First-principles data

We ran HSE06 on r2SCAN geometries on interstitial Ga in a-SiN:H with 20 at.% H (cell average, taking the minimum-energy configuration from each cell) (remark: not checked against measurements; the glass is a bond-switching model; the guest binds to a flaw of the glass in some cells) and found that its (+/3+) defect level above the top of the valence band is 0.96 eV and its (0/+) defect level above the top of the valence band is 3.19 eV.
We ran DFT-HSE06 on the F_i-H_i associate in monoclinic hafnia (ground-state structure at each charge state q) (remark: not checked against measurements) and found that its (0/+) defect level above the top of the valence band is 0.94 eV, its pressure coefficient of ε(+1/0) − EV is 16 meV/GPa and its ∂(E_CBM − ε(+1/0))/∂P is -15 meV/GPa.
When v_N in β-silicon nitride (N site type: 3 × Si at mean 1.73 Å, spin polarization 0 μB at q = +3 and 1 μB at q = +2) is calculated with DD-r2SCAN (remark: one charge is never the lowest (negative U)), the (2+/3+) defect level above the top of the valence band is 1.57 eV and the (2+/3+) defect level below the bottom of the conduction band is 5.38 eV.
When Cu_Hf in ordered Hf0.5Zr0.5O2 (Pc, monoclinic) (M_tot = 2 μ_B at q = -1, M_tot = 1 μ_B at q = -2) is calculated with HISS (remark: this method missed its lab check), the (2−/−) defect level above the top of the valence band is 1.65 eV and the (2−/−) defect level below the bottom of the conduction band is 4.84 eV.
We ran DD-RSH-CAM on Ti_Y in cubic yttria (Ia-3, cubic) (substitutional site 8a, coordination number 6 with O ligands, mean bond length at the site 2.28 Å) (remark: less sure for a partly filled d or f shell; the host's gap may be too wide; this method missed its lab check) and found that its (0/+) defect level above the top of the valence band is 4.29 eV and its (0/+) defect level below the bottom of the conduction band is 2.79 eV.
When a vacancy of Ge in alpha-quartz GeO2 (P3121) (in its lowest form at each charge) is calculated with DFT-r2SCAN (remark: not checked against measurements), the (2−/0) defect level above the top of the valence band is 2.51 eV.
We ran r2SCAN with HSE06 band edges + a polaron self-interaction correction on As_N in ordered Ga0.125Al0.875N (Cm, monoclinic) (ordered alloy, 2a site coordinated by 3 Al and 1 Ga at an average distance of 1.91 Å) (remark: may be too deep; the host's gap may be too narrow) and found that its (0/+) defect level above the top of the valence band is 1.37 eV and its (0/+) defect level below the bottom of the conduction band is 3.86 eV.
When Y_Cd in cubic cadmium sulphide (F-43m, cubic) is calculated with r2SCAN with HSE06 band edges + a hydrogenic model with r2SCAN's band mass (remark: this method missed its lab check), the (0/+) defect level above the top of the valence band is 2.08 eV and the (0/+) defect level below the bottom of the conduction band is 0.03 eV.
When a vanadium substituent on the S sublattice of unsupported monolayer 2H-MoS2 is calculated with dielectric-dependent range-separated hybrid r2SCAN (remark: such values missed their lab check), the (0/+) defect level above the top of the valence band is 0.83 eV, the (0/+) defect level below the bottom of the conduction band is 1.93 eV, the CTL (+1/0) w.r.t. vacuum is -5.83 eV, the (−/0) defect level above the top of the valence band is 2.16 eV, the (−/0) defect level below the bottom of the conduction band is 0.60 eV and the CTL (0/-1) w.r.t. vacuum is -4.50 eV.
We ran DFT-r2SCAN on B on C's site next to F on C's site in 4H-SiC (P63mc) (in its lowest form at each charge) (remark: its two charges lie on unlike sites or axes; not checked against measurements) and found that its (0/2+) defect level above the top of the valence band is 1.06 eV, its pressure coefficient of ε(+2/0) − EV is -1 meV/GPa and its ∂(E_CBM − ε(+2/0))/∂P is 3 meV/GPa.
We ran DFT-r2SCAN on the Sb_Si-Se_Si associate in diamond cubic silicon (M_tot = 0 μ_B at q = +1, M_tot = 1 μ_B at q = 0) (remark: it has rearranged away from the named sites; depends on the cell's size; this method missed its lab check) and found that its (0/+) defect level above the top of the valence band is 0.68 eV and its (0/+) defect level below the bottom of the conduction band is 0.09 eV.
When C on O's site in beta-Ga2O3 (C2/m) (on the O site with 3 Ga neighbours at a mean 1.87 Å, net spin 0 μB at charge +2 and 1 μB at charge +1, in a metastable form at charge +2) is calculated with HISS (remark: one charge is never the lowest (negative U); this method missed its lab check), the (+/2+) defect level above the top of the valence band is 2.04 eV and the (+/2+) defect level below the bottom of the conduction band is 3.35 eV.
We ran r2SCAN+rVV10 on O adsorbed on free-standing single-layer InSe (remark: the same atoms are lower as another defect; such values missed their lab check) and found that its (+/2+) defect level above the top of the valence band is -1.02 eV, its (+/2+) defect level below the bottom of the conduction band is 3.09 eV, its CTL (+2/+1) w.r.t. vacuum is -7.29 eV, its (0/+) defect level above the top of the valence band is -0.29 eV, its (0/+) defect level below the bottom of the conduction band is 2.36 eV and its CTL (+1/0) w.r.t. vacuum is -6.56 eV.
We ran DFT-HSE06 on Au_i in tungstenite (tungsten disulfide) (P6_3/mmc, hexagonal) (remark: a lower state may be missing; spin-orbit coupling matters here, and is left out; less sure for a partly filled d or f shell; a charge may not be stable; this method missed its lab check) and found that its (0/+) defect level above the top of the valence band is 1.33 eV, its (0/+) defect level below the bottom of the conduction band is 0.26 eV, its (−/0) defect level above the top of the valence band is 1.34 eV and its (−/0) defect level below the bottom of the conduction band is 0.25 eV.
When the O_i-O_i associate in α-quartz silica (ground-state structure at each charge state q) is calculated with DFT-HSE06 (remark: not checked against measurements), the (−/0) defect level above the top of the valence band is 4.22 eV.
We ran DFT-HSE06 on B_i in ZrO2 (zirconium dioxide) (P4_2/nmc, tetragonal) (remark: a lower state may be missing; the host's gap may be too narrow; this method missed its lab check) and found that its (−/3+) defect level above the top of the valence band is 4.93 eV and its (−/3+) defect level below the bottom of the conduction band is 0.81 eV.
When Re_Zn in ZnInGaO4 (indium gallium zinc oxide) (R3m, rhombohedral) is calculated with DD-RSH-CAM (remark: spin-orbit coupling matters here, and is left out; less sure for a partly filled d or f shell; an unsure finite-size correction; the carriers may be the host's own; a charge may not be stable; the host's gap may be too wide), the (4+/5+) defect level above the top of the valence band is 0.85 eV and the (4+/5+) defect level below the bottom of the conduction band is 3.61 eV.
When Si on As's site in zinc-blende GaAs (F-43m) is calculated with DD-RSH-CAM (remark: spin-orbit coupling matters here, and is left out; may be too deep; this method missed its lab check), the (−/0) defect level above the top of the valence band is 0.26 eV and the (−/0) defect level below the bottom of the conduction band is 1.31 eV. Experiment gives GaAs (F-43m) a defect level above the valence band of 0.035 eV (for Si, simple acceptor) and a defect level above the valence band of 0.03 eV (for Si, acceptor, on As site).
When Cu on Ge's site in diamond-cubic Ge (Fd-3m) is calculated with HSE06 + a hydrogenic model with r2SCAN's band mass (remark: an unsure finite-size correction; spin-orbit coupling matters here, and is left out; less sure for a partly filled d or f shell; this method missed its lab check), the (−/0) defect level above the top of the valence band is 0.01 eV and the (−/0) defect level below the bottom of the conduction band is 0.75 eV. When Ge (Fd-3m) is measured, the defect level above the valence band is 0.04 eV (for Cu, acceptor) and the defect level below the conduction band is 0.26 eV (for Cu, acceptor).
When substitutional O on the Se site in freestanding 1T-SnSe2 monolayer is calculated with r2SCAN+rVV10 with spin–orbit coupling (remark: such values missed their lab check), the (0/2+) defect level above the top of the valence band is -0.54 eV, the (0/2+) defect level below the bottom of the conduction band is 1.62 eV and the CTL (+2/0) w.r.t. vacuum is -6.84 eV.
When interstitial Zn in h-BN (P63/mmc) is calculated with DFT-HSE06 (remark: a lower state may be missing; the host's gap may be too narrow; this method missed its lab check), the (+/2+) defect level above the top of the valence band is 2.41 eV, the (+/2+) defect level below the bottom of the conduction band is 3.11 eV, the (0/+) defect level above the top of the valence band is 2.97 eV, the (0/+) defect level below the bottom of the conduction band is 2.54 eV, the (−/0) defect level above the top of the valence band is 5.17 eV and the (−/0) defect level below the bottom of the conduction band is 0.35 eV.
When Ag_C in diamond (carbon) is calculated with r2SCAN with HSE06 band edges (remark: less sure for a partly filled d or f shell; an unsure finite-size correction; the host's gap may be too narrow), the (+/2+) defect level above the top of the valence band is 0.60 eV and the (+/2+) defect level below the bottom of the conduction band is 4.69 eV.
When isolated N adatom on an unsupported 1T-SnS2 monolayer is calculated with rev-vdW-DF2 (remark: the same atoms are lower as another defect; such values missed their lab check), the (−/0) defect level above the top of the valence band is 1.29 eV, the (−/0) defect level below the bottom of the conduction band is 0.20 eV and the CTL (0/-1) w.r.t. vacuum is -5.66 eV.
When iron atom replacing molybdenum in a free-standing 2H-MoTe2 monolayer is calculated with r2SCAN+rVV10 (remark: such values missed their lab check), the (+/2+) defect level above the top of the valence band is -0.48 eV, the (+/2+) defect level below the bottom of the conduction band is 1.65 eV, the CTL (+2/+1) w.r.t. vacuum is -5.55 eV, the (0/+) defect level above the top of the valence band is 0.15 eV, the (0/+) defect level below the bottom of the conduction band is 1.03 eV and the CTL (+1/0) w.r.t. vacuum is -4.93 eV.